At the HSE06 ΔSCF on r2SCAN+rVV10 geometries level, a surface Si atom (bonded to 3 Si, and to O of the adsorbate; 0.4 Å below the adsorbate-free surface's top heavy atom) beside reacted AlMe2(OiPr) (split into C4H10AlO (on Si) and CH3 (on Si)) on unpassivated silicon (100) in the p(2×2) tilted-dimer structure (adsorbate coverage of 0.85 per nm²) (remark: its lab check passed, but had no case like this; other products may be lower) shows an EB(Si 2p3/2) (adsorbate-free surface E_vac = 0, calibrated to one experimental line) of 105.29 eV and a XPS chemical shift of Si 2p3/2 from the substrate component of 1.00 eV.
At the HSE06 ΔSCF on r2SCAN+rVV10 geometries level, a surface Si atom (bonded to 4 O, and to O of the adsorbate; 1.5 Å below the adsorbate-free surface's top heavy atom) beside intact adsorbed acetylacetone (enol) on dehydrated a-SiO2 surface carrying free OH groups (1.4 per nm²) alongside strained, exposed Si atoms (adsorbate coverage of 0.69 per nm²) (remark: its lab check passed, but had no case like this; one small patch, and a learned potential made the glass; the surface is metastable, as it has a lower form; at best metastable, as a reacted form is lower) shows an EB(Si 2p3/2) (adsorbate-free surface E_vac = 0, calibrated to one experimental line) of 109.42 eV and a XPS chemical shift of Si 2p3/2 from the substrate component of 0.56 eV.